DFT results

Formula; Space group; System; Method; Remark; n_H(295 K) from the magnitude of the mean Hall coefficient [×10²² cm⁻³]; Hall mobility per nm of mean free path at 295 K [cm²/Vs]
Ca3Tl5; Cmcm; r2SCAN structure, axes b < a < c; r²SCAN + Boltzmann transport with a constant mean free path; "this method missed its lab check; the bands' parts of the mean Hall coefficient nearly cancel, so unequal scattering could change even its sign"; 4.24; 0.558